Calculated properties

When MnCoRhZn (F-43m) is calculated with r2SCAN, the color coordinate L* is 80, the a* value is 1, the color parameter b* is 3 and the metric chroma C*ab is 3.